When the CGaGeTi2(111) surface in P21/m is calculated with r2SCAN, the E_surf is 1.41 J/m².
We ran r2SCAN on Al8Re9Si10 in I4mm and found that its bulk modulus B0 is 228 GPa.
When the Er3NZn(100) surface in Pnma is calculated with r2SCAN, the vacuum work function is 2.62 eV.
When O8ReVZr in P21 is calculated with r2SCAN+rVV10, the magnetic moment per atom is 0.00 μ_B/atom.
We ran r2SCAN on BiMgO3 in R3 and found that its mass density is 7.41 g/cm3, its ΔE vs. competing phases is 76 meV atom⁻¹ and its cohesion energy is 4.28 eV per atom.
When BaCaSi in Pnma is calculated with a fit to the RPA's screening (on r2SCAN's bands), the screening parameter μ is 1.14 Å⁻¹.
We ran r2SCAN+rVV10 on the Cd8Hg3MoSe4Te8(10-1) surface in Cm and found that its E_surf is 0.34 J/m².
We ran r2SCAN on TiTaAuB in Cmcm and found that its mass density is 13.02 g/cm3, its cohesion energy is 6.21 eV per atom and its electronic density of states at the Fermi level N(EF) is 0.35 per eV per atom.
We ran PBEsol on Cd2Ti in P-3m1 and found that its theoretical band gap is 0.00 eV.
When HfNTe in P4/nmm is calculated with revTPSS, the volume is 19.7 Å3/atom.
When Co2Hg2Ta3 in I4/mmm is calculated with r2SCAN, the shear elastic modulus is 40 GPa and the elastic modulus (E) is 109 GPa.
When Ge6SiSn in R3m is calculated with HSE06, the formation energy is 0.05 eV per atom.
When a dilute O solute in Hf4N5Ti in R-3m is calculated with r2SCAN, the ΔH_sol(O on N site) is -4.25 eV, the enthalpy of solution of O substituting for N at the solubility limit is 0.99 eV and the O_N defect relaxation volume ΔV_rel is 1.0 Å^3.
When AgTaO3 in Pnma (ion: O, by: vacancy, directions: 1) is calculated with a learned potential (on structures that it relaxed and DFT didn't), the activation energy for oxygen migration by the vacancy mechanism along the most favourable path, from a machine-learned interatomic potential is 0.59 eV.
We ran r2SCAN on the MoSb2Te(103) surface in P-1 and found that its E_surf is 0.47 J/m².
When the (010) surface of Ba16HgPt7O24 in Amm2 is calculated with r2SCAN, the E_surf is 1.15 J/m².